Calculated properties

In<sub>8</sub>AsP<sub>3</sub>Sb<sub>4</sub> (P3m1)
functional: DFT (PBE)
mixing enthalpy with respect to P3m1 In<sub>2</sub>PSb and P3m1 In<sub>2</sub>AsSb: 0.083 meV/atom